Simulation summary

MgHg3Se4 (space group P-43m), Au_i | a hydrogen-like model (on r2SCAN+rVV10's band mass) (remark: a hydrogen-like estimate) | donor depth below Ec 0.00 eV | distance of the deepest charge transition level from the closer band edge 0.00 eV
LaAl3O6 (space group C2/c), Ni_i | r2SCAN, against HSE06's band edges | donor depth below Ec 1.69 eV | distance of the deepest charge transition level from the closer band edge 2.33 eV
bismutocolumbite (BiNbO4), Cl_i | r2SCAN, against HSE06's band edges | donor depth below Ec 2.78 eV | acceptor transition level relative to the valence band maximum 1.57 eV | distance of the deepest charge transition level from the closer band edge 1.57 eV
zinc-blende BP, Fe_B | r2SCAN, against HSE06's band edges | donor depth below Ec 1.23 eV | acceptor transition level relative to the valence band maximum 1.67 eV | distance of the deepest charge transition level from the closer band edge 0.73 eV